transition-state theory on r2SCAN+rVV10 gives HfCl4 adsorbed on a full inhibitor layer of hexanethiol (bound by HexSH → C6H13S* + ½ H2; 5.7 per nm²), less one molecule per cell, on pristine Ru(0001) (1.57 nm² cell, gas at 10 Pa) (remark: not checked against measurements; with estimated vibrations) a log10 of the equilibrium fractional coverage by the intact molecule at 250 °C, ignoring reactions of -8.4.

ωB97M-V//ωB97X-D3(BJ) gives gaseous ZrF2Cl2 (name: dichlorodifluorozirconium) a Cl(3p) character of the hole left by vertical ionisation of 98 % and an RMS radius of the vertically ionized orbital of 2.2 angstrom.

PBEsol ΔSCF on r2SCAN geometries gives an added O atom (bonded to 5 Ti at 2.05 to 2.24 Å; 2.4 Å into the electrode from the electrode's outer plane) at interstitial O (2.4 Å into the electrode from the electrode's outer plane) in a stack of monoclinic ZrO2(010) slab contacted on both sides by TiN(001), with a surplus of 5.5 O atoms nm⁻² (remark: atoms' shifts narrowly missed their lab check; one small model of the interface; includes a wider rearrangement of the stack; atoms move off their sites; the shift's zero is unsure by a few tenths of an eV; includes this model's interface dipole) an O 1s core-level shift relative to the mean binding energy 3 to 5.5 Å from the metal in defect-free monoclinic ZrO2(010) of 0.20 eV, a frozen-orbital (initial-state) contribution to the O 1s BE shift relative to the mean line of defect-free monoclinic ZrO2(010) at 3–5.5 Å from the metal of 0.98 eV and an O 1s final-state shift relative to the mean line of defect-free monoclinic ZrO2(010) between 3 and 5.5 Å from the metal of -0.78 eV.

ωB97M-V//ωB97X-D3(BJ) gives an intermediate in the gas-phase ligand-exchange reaction TaI5 + Al(CH3)3 → Ta(CH3)I4 + Al(CH3)2I (singlet, with both the old and the new bonds) (remark: not checked against measurements) an enthalpy relative to the separated reactants at 298 K of -63.0 kJ mol⁻¹.

B2GP-PLYP-D3(BJ)//ωB97X-D3(BJ) predicts that the gas-phase dissociative ionization e⁻ + Nb(NtBu)(OH)3 → Nb(OH)3⁺ + NtBu + 2 e⁻ (remark: not checked against measurements) has an E_th (thermochemical, 0 K) of 12.24 eV.

transition-state theory on r2SCAN+rVV10 predicts that one NH3 molecule in OSG network (SiCOH) of composition Si32C16O48H32 whose bridging units are 25% CH2 (at one cell's bottleneck, in a ring of 8 Si, 3 C and 5 O atoms, centred 2.3 Å from the nearest atom of the undisturbed glass, closest contact H to H 1.88 Å) (remark: not checked against measurements; the glass is a bond-switching model; may hold only below about 10^4 Pa; uncertain by an order of magnitude or more; a real film may be far more permeable) has a cell-specific log10 permeability (mol/(m s Pa), dilute gas, T = 25 °C) of -18.5.

scalar-relativistic r2SCAN gives an isolated system of one neutral chromium atom and one neutral gallium atom (lowest electronic state found, the interaction energy over the bare nuclei's repulsion) (remark: not checked against measurements) a φ(r = 0.25 Å) of 0.187, a φ(r = 0.3 Å) of 0.145, a φ(r = 0.35 Å) of 0.116, a φ(r = 0.4 Å) of 0.0935, a φ(r = 0.45 Å) of 0.0726 and a φ(r = 0.5 Å) of 0.0569.

r2SCAN-D4//ωB97X-D3(BJ) predicts that the ionizing electron–MgCl(OH) collision in the gas phase that yields the MgCl cation, a neutral OH fragment and 2 free electrons (remark: not checked against measurements) has an E_th (thermochemical, 0 K) of 12.23 eV.

r²SCAN predicts that the Au interstitial in beta-Si3N4 (in its lowest form at each charge) (remark: not checked against measurements) has a relaxation volume ΔV_rel of the 0 charge state of 5.5 Å^3.

r2SCAN+rVV10 gives hexafluoroacetylacetone (enol) adsorbed on bare rutile SnO2(110) (coverage 0.78 per nm², reacted: split into C5HO2F6 (on Sn) and H (on O), 1 O-H bond opened) (remark: not checked against measurements; depends on the slab's thickness; other products may be lower) an energy change on reactive adsorption of the gas-phase molecule (negative if exothermic) of -3.24 eV.

B2GP-PLYP-D3(BJ)//ωB97X-D3(BJ) predicts that dissociative electron capture by MoCl yielding Mo⁻ + Cl in the gas phase (remark: not checked against measurements) has an E_th (thermochemical, 0 K) of 3.27 eV.

HSE gives a F substitutional on Se in ordered GeSe0.75S0.25 in P-1 (an ordered alloy, on the 2i site with 3 Ge neighbours at a mean 2.57 Å) (remark: this method missed its lab check) a (+/-) thermodynamic transition level above the valence band edge of 0.95 eV and a (+/-) thermodynamic transition level below the conduction band edge of 0.53 eV.

GGA-PBEsol gives W in Im-3m (in shear on (112) along [-1-11], other stresses relaxed) (remark: the same calculation in r2SCAN missed its lab check) an ideal shear strength (first maximum of the true stress) of 18.3 GPa.

r2SCAN+rVV10 gives Ag_5 on TiN(111) with the next N plane completely substituted by F (lowest flat-lying form) (remark: an idealized termination) a minimum Ag-Ag interatomic distance in the cluster of 2.66 angstrom, a distance to the nearest surface F atom of 2.85 angstrom, a cluster net charge from Bader analysis of 0.31 e, a cluster net spin magnetic moment from Hirshfeld analysis of 0.7 Bohr magnetons and an adhesion energy of the cluster to the support, without cluster relaxation energy (positive = attractive) of 0.84 eV.

GGA-PBEsol gives the band of the bend of OH bonded to two Hf (the lower in wavenumber of 2 such; 2 modes per cell) at the reacting site before the step O-H* + Hf(OMe)4 → O-Hf(OMe)3* + MeOH on hydroxylated monoclinic HfO2(-111) slab carrying 2.3 bridging and 2.3 terminal OH groups per square nanometer (1.3 nm² cell) (remark: such values missed their lab check in r2SCAN+rVV10) an intensity-weighted harmonic frequency ΣI_iω_i/ΣI_i of 1015 cm^-1.

LDA gives monoclinic (P21/c) ZrO2 with Si on 6.25% of the cation sites (clamped to the polar phase's (001) plane at -3% biaxial strain, in its own lowest orientation, one quasi-random Zr30Si2O64 cell) (remark: not checked against measurements) an energy relative to the polar o-phase (Pca2_1) film of -37.0 meV per formula unit.

ωB97X-D3(BJ) gives gaseous ZrH4⁻ (doublet, anion of: zirconium tetrahydride) a zero point energy (ZPE) of 0.493 eV, a lowest harmonic vibrational frequency of 412 cm^-1 and a highest harmonic vibrational frequency of 1516 cm^-1.

r2SCAN+rVV10 gives SbH3 on the bare copper (111) surface (coverage 1.14 per nm², intact) (remark: at best metastable, as a reacted form is lower in r2SCAN+rVV10) a net Bader charge of the adsorbate of 0.21 e and an adsorbate-induced work-function shift, Δφ of -0.68 eV.

GGA-PBEsol predicts that the step edge parallel to [001] between (110) terraces of Ta in Im-3m (unreconstructed, one layer high) (remark: not checked against measurements; not resolved from the numerical error) has a step interaction parameter A (E_int/L = A/w² for step length L and terrace width w) of 303 meV Å.

DD-r2SCAN gives a Cu substitutional on Ga in GaN (net spin 2 μB at charge 0 and 1 μB at charge -1) a (0/-) thermodynamic transition level above the valence band edge of 1.26 eV and a (0/-) thermodynamic transition level below the conduction band edge of 2.43 eV.

PBE0-D3(BJ)/SMD//B3LYP-D4 predicts that the aqueous-phase hydrolysis of the Si-C linkage by water in the Si(NH2)3-CH2SiH3 cluster representing SiCN (3 further explicit waters, in pure water, associative path) (remark: this method missed its lab check; the change with temperature is unreliable; probably overstates the barrier, as another protonated group would leave first) has a lg(k/s⁻¹) per bond from Eyring theory in pure H2O at 80 °C of -6.8 and a lg(k/s⁻¹) per bond from Eyring theory in pure H2O at 160 °C of -3.4.

r2SCAN-D4//PBE0-D3(BJ) gives the gas-phase reaction Ru(PhEt)(chd) → Ru(PhEt) + chd (PhEt: ethylbenzene, chd: 1,3-cyclohexadiene) (remark: not checked against measurements) a reaction enthalpy at 298 K of 360.6 kJ mol⁻¹.

harmonic transition-state theory on RPBE//rev-vdW-DF2 gives the reaction CH2C(O)CHC(CH2)O* → CH2C(O)CHC(CH)O* + H* on Rh(111) precovered with 6.0 CO per nm² (1.01 nm² cell) a base-10 logarithm of the forward reaction rate constant in s⁻¹ at 200 °C of 1.7, a base-10 logarithm of the forward reaction rate constant in s⁻¹ at 300 °C of 3.7, a base-10 logarithm of the forward reaction rate constant in s⁻¹ at 400 °C of 5.1 and a base-10 logarithm of the per-site reverse rate constant in s⁻¹ at 300 °C and unit coverages of 3.7.

HSE06-D3(BJ)//r2SCAN+rVV10 gives the reaction Hf* + 4 F* + HCOOH(g) → Hf vacancy + HfF3(HCOO)(g) + HF(g) at a top Hf atom (originally bonded to 6 F) on amorphous HfF4 (1.39 nm² cell) (remark: r2SCAN+rVV10 missed its lab check on which materials etch; one site of one small amorphous model) an overall ΔE per removed atom of 2.92 eV.

BEEF-vdW + harmonic transition-state theory on rescaled rev-vdW-DF2 geometries and vibrations gives outward carbon transport at the (110)-oriented niobium surface (1.6 C atoms/nm², from its most stable site up to 2.15 Å deep to that on the surface) a log₁₀[k(200 °C)/s⁻¹] of 1.3, a log₁₀[k(300 °C)/s⁻¹] of 3.4 and a log₁₀[k(400 °C)/s⁻¹] of 4.9.

r²SCAN gives an interstitial O2 molecule in amorphous InGaZnO4 (cooled at 270 K/ps) (charge 0, as a triplet O2 molecule, with O bonded to no metal, and O bonded to no metal) (remark: a learned potential made the glass) an interatomic distance in the O–O bond of 1.213 angstrom, a highest local vibrational mode frequency of the defect (harmonic, frozen host) of 1521 cm^-1 and a ⟨q_Bader⟩ of those O atoms of -0.06 e.

ωB97X-D3(BJ) gives the gas-phase reaction RuCp2 + SiF(OSiH3)3 → RuCpF + Si(OSiH3)3(cyclo[CHCHCHCHCH]) (second reactant: a molecular model of a fluoride; surface modeled: silica) a length of the new ruthenium–fluorine bond in the first reaction product of 1.90 angstrom, a Mayer's bond order for the new ruthenium-fluorine bond in the first-listed product of 0.66, a Ru Hirshfeld charge (first product) of 0.39 e, a Si-C distance (new bond, second product) of 1.87 angstrom, a BO_Mayer(Si–C) of the new bond in product 2 of 0.98 and a Hirshfeld charge q(Si) at the reaction site of product 2 of 0.56 e.

rev-vdW-DF2 predicts that solid Sn(Me)Cl3 (molecular crystal, space group Pna21) (remark: this method missed its lab check on differences between like compounds; probably too high, as the crystal has no thermal expansion or disorder) has a molar sublimation entropy Δ_subS_m(298 K, 1 bar) of 181 J/(mol K).

HSE06 on r2SCAN geometries gives an O atom (neighbours Zn at 2.06 Å (which has 5 O), In at 2.11 Å (4 O), In at 2.14 Å (5 O), Ga at 2.20 Å (5 O); 2.65 Å from the defect) at an O vacancy (charge +1; the missing O was bonded to 1 In, 1 Ga and 2 Zn; nearest metals Zn at 1.8 Å, In at 2.0 Å, Zn at 2.3 Å, Ga at 2.5 Å and Zn at 3.2 Å) in amorphous indium gallium zinc oxide with an atomic ratio of In:Ga:Zn = 1:1:2 (remark: a learned potential made the glass; it may ionize in a larger cell; this form is never the stable one in HSE06) an atomic s spin population ρ_s in the PAW sphere of 0.010 electrons and a n_p↑ − n_p↓ within the atomic PAW sphere of 0.071 electrons.

r2SCAN+rVV10 gives one Pt atom on a substrate-free InSe single layer with an isolated Se vacancy in the uppermost Se plane (at its deepest site) a Hirshfeld spin moment of Pt of 0.00 Bohr magnetons and a net magnetic moment (spin) of 0 Bohr magnetons.

RPBE ΔSCF on r2SCAN+rVV10 geometries gives an O atom (in O4Ru; bonded to Ru, and to 2 Mo of the surface) of reacted RuO4 (split into O3Ru (on Mo) and O (on Mo)) on p(2×1)-O/Mo(110) (0.5 ML, threefold hollow) (coverage 0.89 per nm²) (remark: its lab check passed, but had no case like this; other products may be lower) an E_B(O 1s) (E_F = 0, calibrated to one experimental line) of 530.21 eV.

PBE0-D3(BJ)//ωB97X-D3(BJ) gives the gas-phase dissociation ReMe3 → ReMe2 + CH3 (remark: not checked against measurements) a ΔE_diss(0 K) of 2.68 eV.